revPBE run on cubic IrRu (Pm3̄m, cubic) finished: density of states N(E) averaged over approximately EF ± 0.2 eV = 1.711 states/eV per atom, avg. Fermi velocity vF = 3.641 10⁵ m/s, spin polarisation in the vicinity of the Fermi level = 3.47 %, maximum local spin moment = 0.637 μB